Simulation summary

LAK ΔSCF on r2SCAN geometries gives an O atom (bonded to 3 Al at 1.74 to 1.93 Å; 2.8 Å from the defect's centre; 3.1 Å into the amorphous Al2O3 from the electrode's outer plane) at H on O's site (1.0 Å outside the electrode's outer plane) in a stack of amorphous Al2O3 between Mo(110) electrodes with 6.2 more O per nm² (remark: atoms' shifts narrowly missed their lab check; one small model of the interface; the stack has a lower, rebuilt form; the shift's zero is unsure by a few tenths of an eV) an O 1s core-level shift relative to the mean binding energy 3 to 5.5 Å from the metal in defect-free amorphous Al<sub>2</sub>O<sub>3</sub> of -0.59 eV.

rev-vdW-DF2 gives the reaction ScCp2Cl* → ScCp2* + Cl* on Al/Sc-terminated Al3Sc(111) precovered with 10.3 H per nm² (cell cross-section 2.03 nm^2) (remark: this method missed its lab check on clean surfaces' barriers; any barrier to entering the layer is left out) an E<sub>a</sub>,app (from the gas-phase reactant) of -0.58 eV.

rev-vdW-DF2 predicts that the elementary step SiH<sub>3</sub>CH<sub>3</sub>(ads) → SiH<sub>2</sub>CH<sub>3</sub>(ads) + H(ads) on CH<sub>2</sub>CHCH<sub>2</sub>-precovered (2.9 nm⁻²) δ-Ni<sub>2</sub>Si(100) with Ni termination, indexed in the b < a < c setting (cell cross-section 1.05 nm^2) (remark: this method missed its lab check on clean surfaces' barriers; the layer rearranges into a higher form than its reference, and a lower one may exist) has a transition-state energy relative to the adsorbed reactant of 0.01 eV, a reverse activation barrier from the separately adsorbed products of 0.12 eV, an E<sub>a</sub>,app (from the gas-phase reactant) of -1.27 eV and a transition-state energy relative to that on the clean surface, both referenced to the gas phase of 0.34 eV.

DD-PBE0 on HSE06 geometries gives Ge-site Fe in rutile germanium(IV) oxide (charge 0, spin 1, about D2h symmetry, nucleus: O with 3 Ge at 1.87 to 1.93 Å, 4.31 Å from the atom with the most spin, mean of 2 alike) an isotropic ¹⁷O hyperfine constant A<sub>iso</sub> of 0.26 MHz, a ¹⁷O anisotropic HFCC A<sub>aniso</sub> (A∥ = A<sub>iso</sub> + 2A_aniso) of 0.38 MHz, a quadrupolar coupling constant χ of oxygen-17 of 8.21 MHz and a site spin magnetisation (Voronoi-cell integration) of -0.004 electrons.

r²SCAN predicts that substitutional Ge adjacent to substitutional O in cubic carbon [No. 227] (charge -2, Cs symmetry, atom: the defect's O, with 1 C and 1 Ge as neighbours) has a C–O–Ge bond angle of 127 °.

GGA-PBEsol gives La randomly substituted for Al in cubic LaAl<sub>2</sub> [No. 227] (defect-to-lattice-site ratio 5.9:100, corresponding to 9% of the aluminum positions) (remark: from only two cells) an rms displacement u<sub>rms</sub> of atoms from their lattice sites of 0.15 Å and a greatest principal strain in any simulation cell with respect to the perfect crystal of equal volume, uncertain by ≤2 points of 0.5 %.

RPBE predicts that a lone Mn atom adsorbed on Ni(111) with both in-plane lattice constants expanded by 1.5% has a minimum adatom–Ni distance at the TS of the lowest-barrier hop of 2.35 Å, a saddle-point height over the outermost atom of the clean surface, lowest-energy hopping path of 1.89 Å, a net Bader charge at the saddle point of the lowest-energy hopping path of 0.51 e and a Hirshfeld spin moment (absolute value) of the diffusing adatom at the top of the lowest hopping barrier of 4.40 μB.

ωB97M-V//ωB97X-D3(BJ) gives gaseous Hf(vinyl)(NMe2)3 (name: tris(dimethylamido)(vinyl)hafnium) (remark: not checked against measurements; the ion is at best metastable) an AEA of -0.39 eV and a vertical electron detachment energy of the anion of 0.23 eV.

LAK on r2SCAN geometries gives an O atom (bonded to 1 In, 1 Ga and 2 Zn; 2.72 Å from the defect) at an O vacancy with one H 2.5 Å away (charge +1; as H on metal; the missing O was bonded to 3 Ga; the metals nearest to the vacant site are Ga at 1.8 Å, Ga at 2.2 Å, Ga at 2.3 Å, Zn at 2.8 Å and Ga at 3.1 Å) in amorphous multicomponent oxide with In, Ga and Zn cations in a mole ratio of 1:4:1 (remark: such values missed their lab check; a learned potential made the glass) an electric quadrupole coupling constant C_Q of the O-17 nucleus of -2.83 MHz.

PBE0-D3(BJ)/SMD//B3LYP-D4 gives aqueous Si–Si hydrolysis of the silicon model cluster SiH<sub>2</sub>(SiH<sub>3</sub>)–SiH<sub>3</sub> (neat H₂O, direct path not via an adduct, 4 added explicit H₂O) (remark: this method missed its lab check) a Gibbs free energy of activation ΔG‡ at 25 °C for the greatest climb from the reactants or any previously reached minimum of 122.8 kJ/mol and a log10 of the per-bond transition state theory rate in s⁻¹ at 25 °C in pure H2O of -8.7.

HISS predicts that Sn on Si's site next to interstitial N in diamond cubic Si [Fd-3m] (net spin 0 μB at charge +1 and 1 μB at charge 0) (remark: such barriers missed their lab check, and real ones can be far lower) has a Marcus-theory energy barrier to electron capture, initial charge +1 of 0.50 eV, a classical hole capture barrier at charge 0 from the configuration coordinate diagram of 1.36 eV and a Marcus barrier for hole capture in charge state 0 of 0.85 eV.

LDA gives Sr/Zr co-doped BaTiO<sub>3</sub> perovskite (1 Sr replacing Ba and 1 Zr replacing Ti per 8 f.u.) (unstressed R3m structure, one quasi-random configuration, a ≤ b ≤ c in pseudocubic notation) (remark: the same calculation in r2SCAN+rVV10 missed its lab check; the cell is polar, so this may be a frozen ferroelectric's response) an ω<sub>soft</sub> (E ∥ a) of 151 cm-1, a frequency of the b-polarised soft phonon of 151 cm-1, a soft-mode frequency along the c axis of 151 cm-1, a ratio of the soft-mode dielectric strength to the ionic permittivity along a of 0.23, a ratio of the soft-mode dielectric strength to the ionic permittivity along b of 0.23 and a fraction of the c-axis ionic permittivity due to the soft mode of 0.23.

DD-PBE0 on HSE06 geometries gives O-site C adjacent to Hf-site Ti in ferroelectric orthorhombic hafnium(IV) oxide (charge +1, spin 1/2, on the O site with 3 Hf at a mean 2.10 Å, about C1 symmetry, nucleus: Hf with 7 O at 2.04 to 2.42 Å, 3.23 Å from the atom with the most spin) (remark: this charge is never the stable one; the electron may be partly the host's own) a site spin magnetisation (Voronoi-cell integration) of 0.007 electrons.

HSE06 on r2SCAN geometries predicts that an In atom (bonded to 5 O; to 6 O without the defect; 3.03 Å from the defect) at an O vacancy holding two H (charge 0; as two H on metals; the missing O was bonded to 4 In; nearest metals In at 1.7 Å, In at 2.4 Å, In at 2.4 Å, In at 2.8 Å and Zn at 3.7 Å) in amorphous In-Zn oxide (In:Zn = 2:1) (remark: such values missed their lab check, which had only other elements; a learned potential made the glass; includes a lasting rearrangement of the glass; the sign means little, as η is near 1) has a nuclear quadrupole interaction constant C_Q(¹¹⁵In) of -190 MHz.

ωB97X-D3(BJ) gives the reaction of PtF<sub>6</sub> with HBr to form PtBrF<sub>5</sub> and HF in the gas phase an entropy of reaction at 298 K and 1 bar of 19.4 J/(mol K) and a change in zero-point energy on reaction of 2.5 kJ/mol.

LAK on r2SCAN geometries predicts that BP (F-43m) with Ge on 1.56% of the B sites (6.7×10²⁰ cm⁻³) (periodic array of neutral dopants, at the undoped r2SCAN lattice, no spin-orbit coupling) (remark: the same calculation in HSE06 missed its lab check) has a Fermi energy measured from the top of the valence band of 1.881 eV, an electron optical effective mass of 0.376 m₀ and a bare plasma frequency ω<sub>p</sub> of 1.57 eV.

HSE predicts that Ga on Zr's site next to Ta on Zr's site in monoclinic ZrO2 [P21/c] (charge -1, spin 1/2, about C1 symmetry, nucleus: Zr with 7 O at 2.04 to 2.28 Å, 3.42 Å from the atom with the most spin) has a site spin magnetisation (Voronoi-cell integration) of 0.007 electrons, a site-projected net spin of s character (PAW sphere) of 0.003 electrons and an atomic d spin population ρ<sub>d</sub> (PAW sphere) of 0.005 electrons.

RPBE//rev-vdW-DF2 gives AlH(CH<sub>3</sub>) adsorbate on gamma-TiAl(110) (Al termination) precovered with F at 17.5 nm⁻² (cell cross-section 1.37 nm^2) (remark: the same calculation in rev-vdW-DF2 missed its lab check on clean surfaces; the surface itself rearranges; the layer rearranges into a lower form than its reference; the search may have missed a lower arrangement of the layer; may include a further rebuilding of the surface) a ΔE<sub>f</sub> vs. Al(s) and CH<sub>4</sub>(g) of 0.43 eV.

r²SCAN gives a cubic lead monoselenide(110) slab [No. 225] (17.5 Å slab cut with a step profile, in-plane cell lengths 6.18 and 8.74 Å, Pb lying 2.00 Å inward of the outermost atom) a partial charge from Bader analysis of 0.92 e and a closest Pb-Se contact of 2.862 Å.

HSE predicts that C on O's site next to Si on Hf's site in HfZrO4 [Pc] (polar orthorhombic phase, Hf and Zr in alternate (001) planes, charge -1, spin 1/2, on the O site with 2 Hf and 2 Zr at a mean 2.19 Å, about C1 symmetry, nucleus: Zr with 6 O at 2.04 to 2.28 Å and 1 C at 2.33 Å, 2.33 Å from the atom with the most spin) (remark: this charge is never the stable one) has a quadrupole interaction constant eQV_zz/h for zirconium-91 of -16.9 MHz, a quadrupole asymmetry parameter of 0.86, a site spin magnetisation (Voronoi-cell integration) of 0.054 electrons, a site-projected net spin of s character (PAW sphere) of 0.007 electrons, a site-projected net spin of p character (PAW sphere) of 0.003 electrons and an atomic d spin population ρ<sub>d</sub> (PAW sphere) of 0.032 electrons.

optB88-vdW//rev-vdW-DF2 predicts that the reaction AlClF* → AlCl* + F* on Al/Ru-terminated RuAl(110) (remark: this method puts whole depositions too far uphill) has a ΔE<sub>rxn</sub> (species adsorbed separately) of 0.55 eV.

PBEsol on r2SCAN+rVV10 geometries predicts that a free-standing (101) film of 6 cation layers cut from tetragonal (P42/nmc) Hf0.5Zr0.5O2 (indexed on a 3.6 × 3.6 × 5.2 Å cell, Hf and Zr in alternate planes, with 2 H2O taken up on each face, doped with 1 Si for Hf per 45 Å² cell, dopants in the middle layers) (remark: not checked against measurements; sensitive to the arrangement of H; its sign can depend on which middle layer the dopants took) has a change in the vacuum-level step ΔE<sub>vac</sub> due to doping (high-E<sub>vac</sub> minus low-E<sub>vac</sub> surface, labeled before doping) of -0.07 eV.

RPBE gives H diffusion along the Σ3 (110) twist grain boundary in bcc Mo (remark: the same calculation in r2SCAN missed its lab check) a segregation energy from the Mo lattice interior, most stable bulk site as reference (negative = stable segregation) of -0.52 eV.

r2SCAN on HSE06 geometries predicts that S on N's site next to a vacancy of N in wurtzite GaN [P63mc] (charge +1, spin 1/2, about C1 symmetry, nucleus: Ga with 4 N at 1.94 to 1.95 Å, 5.46 Å from the atom with the most spin) (remark: the isotropic part lacks core polarization; in a test radical the isotropic part was over 25% off the all-electron value) has a Fermi contact term for ⁶⁹Ga of 52.6 MHz and a ⁶⁹Ga anisotropic hyperfine parameter b (A∥ = a + 2b) of 2.09 MHz.

RPBE ΔSCF on r2SCAN+rVV10 geometries gives a Cl atom (bonded to 3 Rh of the surface; one of 2 alike) of the adsorbed product of the step SiH2Cl* → SiH2* + Cl* (earlier: SiH2Cl2 dissociates at its bond to Cl) on bare Rh(111) slab (at a coverage of 1.01/nm²) (remark: not checked against measurements; the product may have lower forms) a Cl 2p3/2 binding energy shift relative to Cl bonded to Si in gas-phase SiH<sub>2</sub>Cl<sub>2</sub> (work function of the adsorbate-free surface added) of -2.81 eV.

r2SCAN-D4//ωB97X-D3(BJ) gives the reactant complex of the gas-phase reaction Hf(MeCp)2(CH3)2 + HOSiH2OSiH2OH → Hf(OSiH2OSiH2OH)(MeCp)2(CH3) + CH4 (singlet; path: direct proton transfer from the second OH; second reactant: a molecular model of a pair of neighbouring silanols; surface modeled: silica) (remark: not checked against measurements) a ΔH_298 with respect to the isolated reactants of -28.0 kJ/mol.

HSE06 on r2SCAN geometries gives Ni_Si substitutional defect in the Si core of a pure-edge Lomer dislocation in cubic carborundum [No. 216] (Burgers vector 1/2⟨110⟩, line along ⟨110⟩, glide plane (001), core structure: 5/7 ring, one defect per 12.3 Å of line) (remark: the same calculation in r2SCAN missed its lab check in Si; the crystal between the cell's cores is strongly sheared) a segregation energy to the dislocation with E<sub>F</sub> at VBM + 0.34 eV, sign chosen so that positive means attraction of 1.65 eV and a segregation energy to the dislocation with E<sub>F</sub> at VBM + 2.18 eV, sign chosen so that positive means attraction of 1.28 eV.

ωB97M-V/C-PCM//B3LYP-D4 gives the reaction of the F⁻ anion with Hf(OH)<sub>3</sub>–OHf(OH)<sub>3</sub> (model compound for HfO<sub>2</sub>) that cleaves the Hf–O linkage in water (2 additional explicit waters, etchant concentration 1 mol/L, via initial coordination of the entering group to the metal) (remark: this method missed its lab check; includes the metal's uptake of water; the metal may hold too few waters; forms with a further bridge, which can be much lower, were left out) a free energy of the pre-reaction complex with respect to the isolated reactants at 25 °C of -84.3 kJ/mol, a free energy of the Hf–F bond-forming transition state TS1 relative to the isolated reactants at 25 °C of -74.3 kJ/mol, a Gibbs energy change at 25 °C from the separated reactants to the first intermediate (bond uncleaved, metal bearing a new group other than water) of -158.7 kJ/mol, a free energy of the hydrogen-transfer transition state TS2 with respect to the isolated reactants at 25 °C of -104.4 kJ/mol, a free energy of intermediate 2, with the bond unbroken and a new non-aqua ligand on the metal centre, relative to the isolated reactants at 25 °C of -164.5 kJ/mol and a Gibbs free energy of TS3 (Hf-O bond cleavage and H transfer) relative to the separated reactants at 25 °C of -100.3 kJ/mol.

r2SCAN with a full core hole gives an O atom (neighbours Ga at 1.82 Å (which has 4 O), In at 2.11 Å (6 O), In at 2.14 Å (6 O); 3.88 Å from the defect) at an O vacancy (charge 0; the missing O was bonded to 1 In and 2 Ga; nearest metals Ga at 1.6 Å, Ga at 1.8 Å, In at 2.2 Å, Ga at 3.2 Å and Ga at 3.5 Å) in a-In-Ga-O (cation ratio In:Ga = 1:2) (1 eV broadening, energies calibrated against the measured ZnO peak) (remark: such values missed their lab check; a learned potential made the glass) a X-ray absorption onset E<sub>onset</sub> at the O K edge (0.25 Mb criterion) of 531.98 eV, a centroid energy of the O K-edge absorption spectrum between 528 and 548 eV of 538.56 eV, an oxygen K-edge absorption peak energy (1st of 3 peaks) of 533.9 eV, an energy of the 2nd of 3 peaks in the O K-edge XANES of 535.7 eV and an energy of the 3rd of 3 peaks in the O K-edge XAS spectrum of 539.2 eV.

r2SCAN with HSE06 band edges predicts that N-site P in monoclinic Al<sub>7</sub>BN<sub>8</sub> [No. 8] (ordered alloy structure, 2a position with a local environment of 1 B and 3 Al, site–neighbour distances averaging 1.83 Å) (remark: such peaks were too low in GaN) has a photoluminescence peak energy for radiative recombination of a conduction-band electron with the defect in charge state +2 of 1.50 eV.

PBEsol on r2SCAN+rVV10 geometries predicts that a vacuum-separated HfO<sub>2</sub> (010) slab containing 6 cation planes and constructed from the non-centrosymmetric orthorhombic structure (space group Pca2_1) (polarization along c, 2×1 supercell, unpassivated, 1 Si on Hf sites per 53 Å², in the central layers) (remark: not checked against measurements) has a silicon doping energy ΔE for film + SiO2 (α-cristobalite) → doped film + HfO<sub>2</sub> (monoclinic) of 0.928 eV per Si.

binary-encounter-Bethe (BEB) theory on G0W0 levels//ωB97X-D3(BJ) predicts that gaseous IrMeF3 (name: trifluoro(methyl)iridium) (remark: not checked against measurements; a ground state's spin is unsure) has an electron-impact total ionization cross section (TICS) at 100 eV of 11.8 Å², an electron-impact total ionization cross section (TICS) at 200 eV of 10.4 Å², an electron-impact total ionization cross section (TICS) at 500 eV of 6.60 Å² and an electron-impact total ionization cross section (TICS) at 1000 eV of 4.14 Å².